DFT results

Formula & Symmetry & Case & Method & Remark & Result \\
\hline
monoclinic Al$_3$N$_2$As & Cm & - & DFT (PBE) & - & unit cell dimension a 5.841 Å; lattice parameter b 10.35 Å; lattice parameter c 3.303 Å \\
fcc Ru & - & (001)-oriented surface, 5.6 Å film & EAM (force field) & - & surface energy per unit area 2.86 J/m² \\
monoclinic Ge$_3$Si$_3$N$_8$ & C2 & neutral vacancy on the silicon sublattice (V$_{Si}$) (site 1 of 2), 28-atom cell, from the pure elements & DFT (LDA) & doubtful: it includes the strain energy of another functional's geometry & E$_f$ 11.33 eV \\
TiSi & Cmmm & - & DFT (LDA) & - & near-Fermi-level density of states (DOS, window half-width ≈ 0.4 eV) 0.621 states/eV per atom \\
rhombohedral GaAlAsSb & R3m & - & PET-MAD-S 1.6 (machine-learned potential) & - & c$_{44}$ 30.22 GPa \\
alpha-LiAlO$_2$ & R$\bar{3}$m & neutral vacancy on the oxygen sublattice (V$_{O}$), 28-atom cell, from the pure elements & PBE+D3(BJ) & doubtful: it includes the strain energy of another functional's geometry & E$_f$ 6.91 eV \\
monoclinic Ge$_7$Si$_3$ & Cm & indium substituting for silicon (In$_{Si}$) (site 3 of 3), 1 in 9 & optB88-vdW & doubtful: it includes the strain energy of another functional's geometry & energy of substitution 0.49 eV \\
cubic Cd$_4$SnSiO$_8$ & F$\bar{4}$3m & - & DFT (PBEsol) & - & ρ$_{calc}$ 6.741 g/cm3; average nearest-neighbour interatomic distance 1.942 Å; unit cell dimension a 8.937 Å; mean Cd–neighbor distance (6 nearest neighbors) 2.306 Å \\